r²SCAN+rVV10 predicts that cubic SrTiO3(110) deposited on rhombohedral AlF3(10-14) has a work of separation per unit area of 1.89 J m-2, a shortest interatomic distance across the interface of 1.80 Å and an interfacial dipole of -3.66 eV.
r²SCAN+rVV10 predicts that the interface between Cu(111) and Ta2C(01−12) has an interface separation energy of 3.44 J m-2, a W_adh (upper limit 2 × metal surface energy) of 3.44 J m-2, a wetting angle of 31 deg and an equilibrium interfacial distance d0 of 1.80 Å.